DFT results

According to ωB97M-V//ωB97X-D3(BJ), the gas-phase ion-pair formation e⁻ + ZnF → Zn⁺ + F⁻ + e⁻ (remark: not checked against measurements) has a thermochemical threshold energy at 0 K of 8.98 eV. At the RPBE//rev-vdW-DF2 level, *CHOH → *COH + *H over Pt(111) shows an activation barrier from the adsorbed reactant of 0.57 eV. At the LDA level, wurtzite Al0.67Sc0.33N alloyed with In at 12.5% of the cation sites (σ = 0, single SQS configuration, Al26Sc16In6N48) (remark: the same calculation in r2SCAN+rVV10 missed its lab check) shows an electromechanical coupling kt² of 21.5 %. According to r²SCAN+rVV10, monoclinic (P21/c) Hf0.5Zr0.5O2 with Al on 12.5% of the cation sites and F on 6.25% of the anion sites (stress-free, one quasi-random Hf14Zr14Al4O60F4 cell) (remark: not checked against measurements) has a Hill bulk modulus of 209 GPa and a Hill shear modulus of 88 GPa. According to rev-vdW-DF2//r²SCAN+rVV10, the etch step *In + *PH2 + HF(g) → *In-F + PH3(g) (HF turning PH2 into PH3; once the site has reacted with 1 HF) on InP(100)-(2×2), ending in P dimers with one H each (simulation cell with a 1.39 nm² cross-section parallel to the surface) (remark: not checked against measurements; a spin crossing wasn't calculated) has an activation barrier (from the adsorbed state) of 0.52 eV and a transition-state energy (relative to the separated reactants) of 0.00 eV. According to scalar-relativistic Hartree-Fock, an isolated system of one neutral lithium atom and one neutral tellurium atom (lowest-energy state found, with respect to the isolated atoms) (remark: not checked against measurements) has an interaction energy (0.35 Å apart) of 915.4 eV, an interaction energy (0.4 Å apart) of 658.2 eV, an interaction energy (0.45 Å apart) of 490.8 eV, an interaction energy (0.5 Å apart) of 376.1 eV, an interaction energy (0.6 Å apart) of 228.5 eV and an interaction energy (0.7 Å apart) of 140.1 eV. At the HSE06-D3(BJ)//r²SCAN+rVV10 level, the reaction [C4H10O3Si]H* + Hf(NMe2)4 → [C4H10O3Si]Hf(NMe2)3* + HNMe2 (Hf(NMe2)4 = tetrakis(dimethylamido)hafnium) at a full inhibitor layer of butyltrihydroxysilane (bound by Si(nBu)(OH)3 + NH2* → SiC4H11O3* + NH3; 3.4 per nm²), less one molecule per cell, on amorphous Si3N4 surface with 4.3 NH2 nm⁻² and 4.3 NH nm⁻² (cell footprint 1.16 nm²) (remark: not checked against measurements; an unconfirmed saddle; its edge-sharing tetrahedra may be unusually reactive; one patch of a glass that a learned potential made; the reference layer relaxed to a lower form; the slab has a lower form) shows a transition-state energy (relative to the separated reactants) of -1.11 eV and an activation barrier (from the adsorbed state) of 0.16 eV. According to LDA on r²SCAN geometries, glide on (10-10) with slip vector 1/3[-12-10] in GaN [P63mc] (interlayer gap 1.79 Å at the cut, pre-compressed by 3% along the slip-plane normal, stress held constant and its work counted) (remark: not checked against measurements) has a unstable stacking fault energy (relaxed only along the normal) of 2681 mJ/m².